Computed values

compound & case & theory & remark & shortest bond length O-Rh (to the surface) [Å] & longest bond length O-Rh (to the surface) [Å] & height above the adsorbate-free surface's top heavy atom [Å] \\
\hline
pristine Rh(111) & O atom (bonded to 3 Rh of the surface) of the adsorbed product of the step OMe* → O* + CH3* (earlier: OMe is adsorbed alone), adsorbate coverage of 1.01 per nm² & r²SCAN+rVV10 & the product may have lower forms & 1.98 & 1.99 & 1.3 \\